First-principles data

With r2SCAN+rVV10, we obtain for Cs2K2HgBi2 (R-3m) an electron mass (in the ab plane) of 0.31 m_e and an electron mass (along c) of 0.17 m_e.
Calculations on CoC₄N₂H₄Cl₂ (Cmmm, orthorhombic) with r2SCAN+rVV10 yield an electron mass (along c) of 1.8 m_e, an electron mass (along a) of 1.9 m_e and an electron mass (along b) of 2.0 m_e.
Calculations on BaAgMgCl6 (C2) with r2SCAN+rVV10 yield an electron mass (along b) of 6.4 m_e and an electron mass (normal to the bc plane) of 10 m_e.
Calculations on LaBiO₂Te (I4mm, tetragonal) with r²SCAN yield an electron mass (in the ab plane) of 0.16 m_e and an electron mass (along c) of 1.0 m_e.
With r2SCAN+rVV10, we obtain for C₉H₉Br₃ (P1̄, triclinic) an electron mass (at 13° from the normal to the ac plane) of 0.40 m_e, an electron mass (at 2° from c) of 0.41 m_e and an electron mass (at 2° from the normal to the bc plane) of 8.5 m_e.
With r2SCAN+rVV10, we obtain for CsRb₂Tl₃Cl₆ (C2/m, monoclinic) an electron mass (at 15° from [101]) of 0.46 m_e, an electron mass (along b) of 0.47 m_e and an electron mass (at 26° from [10−1]) of 0.64 m_e.
Calculations on La₆IrO₁₂ (R3̄, rhombohedral) with r²SCAN yield an electron mass (in the ab plane) of 47 m_e and an electron mass (along c) of 26 m_e.
With r2SCAN+rVV10, we obtain for C₁₃H₂₈N₂O₁₃ (P1, triclinic) an electron mass (at 12° from [10−1]) of 1.6 m_e, an electron mass (at 29° from a) of 2.0 m_e and an electron mass (at 5° from b) of 5.9 m_e.
With r2SCAN+rVV10, we obtain for Fr₂PtH₄ (I4/mmm, tetragonal) an electron mass (in the ab plane) of 0.39 m_e and an electron mass (along c) of 1.0 m_e.
With r²SCAN, we obtain for Ba₃CaRhO₆ (R3̄c, rhombohedral) an electron mass (in the ab plane) of 4.7 m_e and an electron mass (along c) of 8.0 m_e.
With r²SCAN, we obtain for BiCuMgS₃ (P2₁/m, monoclinic) an electron mass (at 5° from c) of 0.37 m_e, an electron mass (along b) of 0.41 m_e and an electron mass (at 5° from the normal to the bc plane) of 0.88 m_e.
Calculations on Rb₂TlFeO₄ (I4̄, tetragonal) with r2SCAN+U yield an electron mass (in the ab plane) of 0.58 m_e and an electron mass (along c) of 0.92 m_e.
With r2SCAN+rVV10, we obtain for C₁₇H₁₅BrO₄ (P1̄, triclinic) an electron mass (at 3° from b) of 6.5 m_e and an electron mass (at 3° from the normal to the bc plane) of 17 m_e.
Calculations on Ca₂SnBr₆ (R3̄m, rhombohedral) with r2SCAN+rVV10 yield an electron mass (in the ab plane) of 0.34 m_e.
Calculations on NaMnGeF₅ (C2/c, monoclinic) with r2SCAN+U yield an electron mass (along c) of 0.72 m_e.
Calculations on RbNa(BF₄)₂ (R3̄m, rhombohedral) with r²SCAN yield an electron mass (in the ab plane) of 0.58 m_e and an electron mass (along c) of 0.61 m_e.
With r2SCAN+rVV10, we obtain for NaBiSe₂ (R3̄m, rhombohedral) an electron mass (in the ab plane) of 0.15 m_e and an electron mass (along c) of 1.2 m_e.
With r2SCAN+rVV10, we obtain for GeSF₂ (Pnna, orthorhombic) an electron mass (along a) of 0.45 m_e, an electron mass (along b) of 0.53 m_e and an electron mass (along c) of 0.70 m_e.
With r2SCAN+rVV10, we obtain for C₂H₈ClN₅O (P1̄, triclinic) an electron mass (at 6° from b) of 4.7 m_e, an electron mass (at 22° from [101]) of 12 m_e and an electron mass (at 4° from [10−1]) of 36 m_e.
With r2SCAN+U+rVV10, we obtain for MnSn₂F₆ (P3̄m1, trigonal) an electron mass (in the ab plane) of 0.59 m_e and an electron mass (along c) of 0.84 m_e.
Calculations on Li₃(SO₃)(OH) (P2₁/m, monoclinic) with r2SCAN+rVV10 yield an electron mass (at 9° from [10−1]) of 0.98 m_e, an electron mass (along b) of 1.1 m_e and an electron mass (at 21° from the normal to the bc plane) of 3.7 m_e.
Calculations on CsMnSe₂ (C2/c, monoclinic) with r2SCAN+rVV10 yield an electron mass (along c) of 0.78 m_e, an electron mass (along b) of 20 m_e and an electron mass (normal to the bc plane) of 24 m_e.
With r²SCAN, we obtain for Na₂(SH)I (P2₁/m, monoclinic) an electron mass (at 2° from the normal to the bc plane) of 0.36 m_e and an electron mass (across that direction) of 0.31 m_e.
With r2SCAN+U+rVV10, we obtain for CsNaMoBr6 (P312) an electron mass (in the ab plane) of 2.3 m_e and an electron mass (along c) of 4.8 m_e.